First-principles data

- Bi1 Ca1 Na1 Se3 (Cc): HSE06 calculated E_g (direct) 1.90 eV
- Na1 P1 S3 (R3c): HSE06 calculated E_g (direct) 3.27 eV
- Ca3 O12 Te2 Zn3 (Ia-3d): HSE06 calculated E_g (direct) 4.23 eV, calculated band gap with SOC 4.24 eV
- clinopyroxene CaZnGe2O6 (C2/c): HSE06 calculated E_g (direct) 4.70 eV, ρ_calc 4.76 g/cc, E_hull (compound itself excluded from the hull) 18 meV atom⁻¹
- As1 Ga1 Hg1 S1 (R3m): HSE06 calculated E_g (direct) 0.82 eV
- Au1 P1 Si1 (R-3m): HSE06 calculated E_g (direct) 1.62 eV, ρ_calc 6.95 g/cc
- O6 Sm1 Ta1 Ti1 (Pna21): r2SCAN (remark: 4f levels left out) calculated E_g (direct) 3.64 eV
- Be2 Br6 Zn1 (Pmm2): HSE06 calculated E_g (direct) 4.74 eV